Calculated properties

At the DFT-PBE level, Cd2In2AlGaO8 [C2/m] shows an energy of mixing from CdInGaO4 and CdInAlO4 in the Imma structure of 1.469 meV/atom.